Task: estimate the HSE12s result for a two-dimensional crystal of As₂STe₂ (R3̄m, #166) (3 layers).
Answer: ionization potential 5.07 eV

Task: estimate the PBEsol result for a (112̄0)-oriented surface of ordered In₀.₂₅Al₀.₇₅As (P3m1, #156) (6.1 Å film).
Answer: ionization potential 5.39 eV

Task: estimate the LDA result for a sheet of HgI2.
Answer: ionization potential 6.56 eV

Task: estimate the TASK result for a thin film exposing the (110) face of O₃SrTc (about 10 Å thick (on the ordered crystal's own axes), with Se for the outermost O).
Answer: ionization potential 4.45 eV